Computed values

- Ga3AlAsSb3 in Pmm2, Mg substituting for Ga (next to 4 Sb), 1 in 12: PET-MAD-S 1.6+D3(BJ) (machine-learned potential) substitution energy 0.32 eV
- Hf₂Ni₂Si₃ in P2₁/m, arsenic substitutional on silicon (As(Si)) (3-fold site), 1 of 12 replaced: PET-MAD-S 1.6 (machine-learned potential) substitution energy 0.75 eV
- N₃Sc₂Y in Pmmn, hafnium substitutional on scandium (Hf(Sc)) (site 1 of 2), 1 of 8 replaced: PBEsol substitution energy -0.61 eV
- Pb4CdTe5 in C2/m, Al substituting for Pb (site 2 of 2), 1 in 12: HSE06 (remark: doubtful: it includes the strain energy of another functional's geometry) substitution energy 0.77 eV
- α-PbO2-type germanium dioxide, gold substitutional on germanium (Au(Ge)), 1 of 16 replaced: r²SCAN+rVV10 substitution energy 7.11 eV
- Pd7AlGe2 in I4/mmm, As substituting for Ge, 1 in 6: PET-OMat-S (machine-learned potential) substitution energy 0.24 eV
- Al₆GaNP₆ in Cm, magnesium substitutional on aluminum (Mg(Al)) (site 2 of 6), 1 of 18 replaced: HSE06 (remark: doubtful) substitution energy 1.75 eV
- Chevrel phase CaMo₆S₈, tellurium substitutional on sulfur (Te(S)) (next to 1 Ca and 3 Mo), 1 of 16 replaced: LDA (remark: doubtful: it includes the strain energy of another functional's geometry) substitution energy 2.29 eV
- Fe3Al in Fm-3m, Ta substituting for Fe (next to 8 Fe), 1 in 24: MACE-MPA-0 (machine-learned potential) substitution energy -0.63 eV
- Rh3GeBi2 in Cm, Cd substituting for Bi, 1 in 12: AM05 (remark: doubtful: it includes the strain energy of another functional's geometry) substitution energy 0.55 eV
- Al₂AuCa in Cmcm, zinc substitutional on aluminum (Zn(Al)), 1 of 16 replaced: PBEsol substitution energy 0.30 eV
- La₂MgPt₃Zn₄ in C222, aluminum substitutional on zinc (Al(Zn)) (site 1 of 3), 1 of 12 replaced: optPBE-vdW (remark: doubtful: it includes the strain energy of another functional's geometry) substitution energy -0.55 eV
- BaIn₂O₄ in I4₁/amd, nitrogen substitutional on oxygen (N(O)), 1 of 16 replaced: r2SCAN substitution energy 4.73 eV
- CuGeAsS in R3m, Ga substituting for Ge, 1 in 13: r²SCAN+SOC substitution energy -0.93 eV
- IrSeSn in P2₁/c, indium substitutional on tin (In(Sn)), 1 of 12 replaced: LAK (remark: doubtful: it includes the strain energy of another functional's geometry) substitution energy 0.55 eV
- As₂BaLaNi₂ in P-3m1, antimony substitutional on arsenic (Sb(As)), 1 of 8 replaced: r2SCAN substitution energy 0.64 eV
- Mg2ZrTiN4 in P2/m, Sc substituting for Zr, 1 in 4: rev-vdW-DF2 (remark: doubtful: it includes the strain energy of another functional's geometry) substitution energy 0.85 eV
- Ge₂MoSi₄Ti₂ in C222, gallium substitutional on germanium (Ga(Ge)), 1 of 8 replaced: PBEsol substitution energy 0.11 eV
- fergusonite yttrium niobate, hydrogen substitutional on oxygen (H(O)) (4-fold site), 1 of 16 replaced: WC (remark: doubtful: it includes the strain energy of another functional's geometry) substitution energy 5.32 eV
- IrSnZr in P-62c, platinum substitutional on iridium (Pt(Ir)) (10-fold site), 1 of 12 replaced: vdW-DF-cx (remark: doubtful: it includes the strain energy of another functional's geometry) substitution energy -0.53 eV
- AuCaO₆Pt₂ in C2/m, sulfur substitutional on oxygen (S(O)) (3-fold site), 1 of 18 replaced: PBEsol substitution energy 1.27 eV
- r-Al₂Ti, cobalt substitutional on aluminum (Co(Al)) (next to 8 Al and 4 Ti), 1 of 16 replaced: r2SCAN substitution energy 0.58 eV
- hexagonal gallium(III) sulfide in P6₁, gold substitutional on gallium (Au(Ga)) (site 1 of 2), 1 of 12 replaced: r2SCAN substitution energy 3.26 eV
- CaRhZn in C2/m, cadmium substitutional on zinc (Cd(Zn)), 1 of 12 replaced: r2SCAN substitution energy 0.39 eV